Computed values

Within PBEsol on HSE06 geometries, substitutional Cl on the C site paired with interstitial N in 4H-silicon carbide in #186 (4H polytype, charge -1, spin 1/2, on the hexagonal site of C, about Cs symmetry, nucleus: C with 4 Si at 1.85 to 1.89 Å, 4.27 Å from the atom with the most spin, mean of 2 alike) is found to have a ¹³C Fermi contact term a of 15.9 MHz, an anisotropic ¹³C HFC A<sub>aniso</sub> (A∥ = A<sub>iso</sub> + 2A_aniso) of 0.72 MHz and a Voronoi spin population of the atom of 0.010 electrons.
Substitutional Au in cubic diamond (carbon) (charge +1, spin 1, about C3v symmetry, nucleus: C with 4 C at 1.52 to 1.55 Å, 3.89 Å from the atom with the most spin, mean of 3 alike) was studied in DD-PBE0 on HSE06 geometries, where its ¹³C Fermi contact term a equals 9.71 MHz, its anisotropic ¹³C HFC A<sub>aniso</sub> (A∥ = A<sub>iso</sub> + 2A_aniso) equals 1.48 MHz and its Voronoi spin population of the atom equals 0.022 electrons.